Simulation summary

* Si(100)-(2×1):H with one H bonded to each Si of every dimer, band of the Ru-C stretch of CH bonded to two C and Ru (the higher in wavenumber of 2 such; one mode per cell) at the reacting site after the step Si-H* + RuCp2 → Si-Ru(C5H5)* + CpH, 1.2 nm² cell: rev-vdW-DF2 (remark: the product may have lower forms) ⟨d⟩ of the stretching bonds 2.171 angstrom
* amorphous Si3N4 with 4.3 NH2 and 4.3 NH per 100 Å² of surface, reaction N-H* + butanal → N-(butanal·H)*, 1.16 nm² cell, gas at 10 Pa: transition-state theory on optB88-vdW//r2SCAN+rVV10 (remark: r2SCAN+rVV10 missed its lab check on sticking probabilities; its edge-sharing tetrahedra may be unusually reactive; one patch of a glass that a learned potential made; the slab has a lower form; with estimated vibrations) log10(k/s⁻¹) from the adsorbed state at 250 °C 3.9
* IGZO [#10], zinc-on-gallium antisite, with its cations ordered, net spin 1 μB at charge 0 and 0 μB at charge -1: r2SCAN meta-GGA (remark: this method missed its lab check) ε(0/1−) − Ev 0.21 eV, Ec − ε(0/1−) 1.58 eV
* amorphous indium gallium zinc oxide with an atomic ratio of In:Ga:Zn = 3:1:2, In atom (with a share of the trapped electrons; neighbours O at 2.16, 2.16, 2.21, 2.29 and 2.29 Å; nearest metal In at 2.96 Å; 1.89 Å from the defect) at an O vacancy (charge 0; the missing O was bonded to 2 In and 1 Ga; nearest metals In at 1.7 Å, In at 1.9 Å, Ga at 2.3 Å, In at 3.3 Å and In at 3.7 Å): HSE06 on r2SCAN geometries (remark: such values missed their lab check, which had only other elements; a learned potential made the glass; it may ionize in a larger cell) C_Q(¹¹⁵In) 159 MHz, asymmetry parameter of the nuclear quadrupole interaction 0.16
* AlN (wurtzite), Be content 16.7% and Zr content 16.7% of cation sites, stress-free, one quasi-random Al32Be8Zr8N48 cell: r2SCAN+rVV10 (remark: this method missed its lab check) ordinary component of the high-frequency dielectric tensor, E ⊥ c 5.06, optical dielectric constant along the c-axis 5.25
* amorphous indium gallium zinc oxide with an atomic ratio of In:Ga:Zn = 1:2:1, Ga atom (neighbours O at 1.82, 1.87 and 1.89 Å; H at 1.58 Å; nearest metal Zn at 2.86 Å; 1.58 Å from the defect) at an O vacancy holding one H (charge 0; as H on metal; the missing O was bonded to 2 Ga and 1 Zn; nearest metals Ga at 1.6 Å, Zn at 2.1 Å, Ga at 2.3 Å, Ga at 3.1 Å and Zn at 3.1 Å): r2SCAN meta-GGA (remark: not checked against measurements; a learned potential made the glass; this method's Ga and In couplings were 30 to 70% too small in two measured radicals; the isotropic part lacks core polarization; this form is never the stable one in HSE06) Ga-69 isotropic HFCC 53.2 MHz, ⁶⁹Ga hyperfine tensor principal component with the smallest absolute value 46.9 MHz, intermediate-magnitude ⁶⁹Ga A-tensor principal component 47.3 MHz, largest-magnitude ⁶⁹Ga A-tensor principal component 65.4 MHz
* the aqueous equilibrium [VO2(OH)2]⁻ ⇌ [VO3(OH)]²⁻ + H⁺: LC-ωPBE-D3(BJ)/SMD//B3LYP-D4 with no outer waters and a literature proton hydration energy (remark: the same calculation in ωB97M-V/SMD missed its lab check; the method's mean absolute error on like measurements is 4.1 log units) acidity constant pK_a at 25 °C 17.2
* gaseous Zn(O2CH)2, name: bis(formato)zinc: ωB97M-V without VV10//ωB97X-D3(BJ) (remark: not checked against measurements) orientationally averaged static electronic polarizability 8.14 Å3
* tetragonal PbTiO3(001) film (space group P4mm) between two short-circuited RuO2-terminated SrRuO3(001) electrodes, 17 cation planes thick, ending in PbO, at -2% biaxial strain, cubic perovskite SrRuO3 strained to fit the film, abrupt single-domain model: spin-polarized r2SCAN+rVV10 on geometries relaxed without spin (remark: the same calculation in r2SCAN+rVV10 missed its lab check; sensitive to spin; carriers spilled into the film in r2SCAN+rVV10, so barriers and fields reflect a pinned band edge, not the interface; includes any change in the interface's bonding) change in electron barrier height on polarisation reversal (pointing away from the electrode minus towards it) 1.67 eV
* freestanding HfO2 membrane with (201) faces and 3 cation layers, derived from the antipolar orthorhombic Pbca polymorph, indexed on a 10.0 × 5.2 × 5.0 Å cell, bare: LDA on r2SCAN+rVV10 geometries (remark: not checked against measurements; the film left that phase as it relaxed, and what it became depends on the search) surface excess energy per unit area relative to the parent crystal, averaged over both sides 1.686 J/m2, excess energy over the monoclinic bulk crystal (space group P21/c) 1326.3 meV per cation, absolute vacuum-level difference between the two surfaces 0.00 eV
* quartz (silica) [#154], hydrogen at an interstitial site, charge +1: r2SCAN meta-GGA (remark: such values missed their lab check) initial-state O 1s core-level binding energy shift relative to the pristine crystal for an atom 1.0 Å from the defect center 3.71 eV, initial-state O 1s core-level binding energy shift relative to the pristine crystal for an atom 1.9 Å from the defect center 1.36 eV, initial-state O 1s core-level binding energy shift relative to the pristine crystal for an atom 2.5 Å from the defect center 1.27 eV, initial-state O 1s core-level binding energy shift relative to the pristine crystal for an atom 2.6 Å from the defect center 1.31 eV, initial-state O 1s core-level binding energy shift relative to the pristine crystal for an atom 2.7 Å from the defect center 0.88 eV, initial-state O 1s core-level binding energy shift relative to the pristine crystal for an atom 2.9 Å from the defect center 0.85 eV
* NH2 adsorbed on the Mo (321) facet: RPBE//rev-vdW-DF2 (remark: the same calculation in rev-vdW-DF2 missed its lab check) ΔE_form (ref. NH3(g) and H2(g)) -1.31 eV
* zinc-blende GeSi [F-43m], Ru on Ge's site: HSE06 hybrid DFT shortest Ru–Si separation, defect charge 0 2.31 angstrom, displacement of Ru from the lattice site in charge state 0 0.06 angstrom, shortest Ru–Si separation, defect charge -1 2.28 angstrom, displacement of Ru from the lattice site in charge state -1 0.13 angstrom
* zinc-blende ZnTe, tungsten at an interstitial site: HSE06 hybrid DFT (remark: a lower state may be missing; spin-orbit coupling matters here, and is left out; less sure for a partly filled d or f shell; a charge may not be stable; this method missed its lab check) ε(3+/2+) − Ev 0.28 eV, Ec − ε(3+/2+) 2.04 eV, ε(0/2−) − Ev 2.19 eV, Ec − ε(0/2−) 0.13 eV
* COOH adsorbed on Ru(0001) precovered with 9.8 CO per nm², 1.02 nm² cell: rev-vdW-DF2 minimum bond length from adsorbed-species oxygen to surface ruthenium 2.13 angstrom, minimum bond length from adsorbed-species carbon to surface ruthenium 2.09 angstrom, r_max(O–C), adsorbate-internal bonds 1.33 angstrom, d_O–H of the adsorbed species 0.99 angstrom
* clean (0001) surface of ruthenium in comparison with amorphous HfO2 bearing 6.7 OH per square nanometer, initial uptake of (cyclopentadienyl)tris(dimethylamido)hafnium after the inhibitor butanoic acid (100 Pa; a full layer wherever it stays), precursor at 10 Pa: transition-state theory on r2SCAN+rVV10 (no better than guessing on published processes) (remark: this method missed its lab check on sticking probabilities; first steps on ideal surfaces, not a film's selectivity; one patch of a glass that a learned potential made; this approach missed its lab check on selectivity; uptake on HfO2 may be too low; uptake on Ru(0001) is rough) log10 of the uptake selectivity for Ru(0001) over HfO2 (ratio of rates) at 150 °C -30.9, log10 of the uptake selectivity for Ru(0001) over HfO2 (ratio of rates) at 250 °C -24.9
* Ti-site-substituted BaTiO3 in the perovskite structure (5 Zr per 8 f.u.), one quasi-random cell, stress-free, space group Amm2, pseudocubic axes a ≤ b ≤ c, single domain at 0 K and fixed strain: r2SCAN+rVV10 with PBEsol's Born charges and ε∞ (remark: this method missed its lab check; functionals give different space groups; the cell is polar, so this may be a frozen ferroelectric's response) lowest principal static dielectric constant 61.0, intermediate principal static dielectric constant 69.2, static dielectric constant κ along the highest-permittivity principal axis 87.0
* amorphous In-Zn-O with In:Zn = 1:3, O atom (bonded to 2 In and 2 Zn; 2.78 Å from the defect) at an O vacancy (charge 0; the missing O was bonded to 2 In and 2 Zn; nearest metals In at 1.7 Å, Zn at 2.3 Å, In at 2.5 Å, Zn at 2.6 Å and Zn at 3.1 Å): r2SCAN meta-GGA (remark: such values missed their lab check; a learned potential made the glass; it may ionize in a larger cell; includes a lasting rearrangement of the glass; the sign means little, as η is near 1) electric quadrupole coupling constant C_Q of the O-17 nucleus 3.64 MHz, asymmetry parameter of the nuclear quadrupole interaction 0.99
* diamond-cubic germanium, substitutional mercury, net spin 2 μB at charge 0 and 1 μB at charge -1: HSE06 hybrid DFT (remark: the spin is unsure; less sure for a partly filled level; depends on the cell's size; a real capture probably passes through an excited state; such barriers missed their lab check, and real ones can be far lower) Marcus barrier for electron capture in charge state 0 2.30 eV, Marcus barrier height for hole trapping at the defect with charge -1 0.11 eV
* C2H2 on the Si-terminated (111) surface of CoSi2: r2SCAN+rVV10//rev-vdW-DF2 (remark: the same calculation in rev-vdW-DF2 missed its lab check on binding energies) ΔG of adsorption at 200 °C and a pressure of 10 Pa, harmonic adsorbate model -1.52 eV, ΔG of adsorption at 300 °C and a pressure of 10 Pa, harmonic adsorbate model -1.25 eV, ΔG of adsorption at 400 °C and a pressure of 10 Pa, harmonic adsorbate model -0.99 eV
* the gas-phase reaction Mo(OiPr)6 → MoH(OiPr)5 + Me2CO: ωB97M(2)//PBE0-D3(BJ) (remark: not checked against measurements) one-step activation enthalpy at 298 K 177.7 kJ mol⁻¹
* H at a subsurface interstitial site of Cu(111), the most weakly bound atom of an adsorbed layer of 15.8 H atoms/nm² (8 per cell), with the others left on the surface, most stable site up to 2.15 Å deep: r2SCAN+rVV10 on rescaled rev-vdW-DF2 geometries (remark: the same calculation in rev-vdW-DF2 missed its lab check on pure metals; metastable, as a structure with another adatom moved lies lower) energy referenced to hydrogen adsorbed on the surface 0.40 eV
* bare Mo(110) versus amorphous HfO2 with 6.7 OH per nm², initial uptake of tetrakis(dimethylamido)hafnium after the inhibitor acetylacetone (enol) (100 Pa; a full layer wherever it stays), precursor at 10 Pa: transition-state theory on r2SCAN+rVV10 (no better than guessing on published processes) (remark: this method missed its lab check on sticking probabilities; first steps on ideal surfaces, not a film's selectivity; one patch of a glass that a learned potential made; the limits are for a further step that takes 1 s or no time; this approach missed its lab check on selectivity; uptake on HfO2 may be too low; uptake on Mo(110) may be too high) lower bound on the base-10 logarithm of the uptake rate on Mo(110) relative to HfO2 at 150 °C -13.5, lower bound on the base-10 logarithm of the uptake rate on Mo(110) relative to HfO2 at 250 °C -10.9, lower bound on the base-10 logarithm of the uptake rate on Mo(110) relative to HfO2 at 350 °C -9.1, upper limit of the common logarithm of the uptake rate on Mo(110) divided by that on HfO2, 150 °C -6.7, upper limit of the common logarithm of the uptake rate on Mo(110) divided by that on HfO2, 250 °C -2.6, upper limit of the common logarithm of the uptake rate on Mo(110) divided by that on HfO2, 350 °C -0.2
* clean (100) surface of TiN, reaction acetone → C3H6O* (in which its C bonds to the surface's N), 1.16 nm² cell: r2SCAN+rVV10 (remark: not checked against measurements) reaction energy to the adsorbed products, relative to the separated reactants -0.85 eV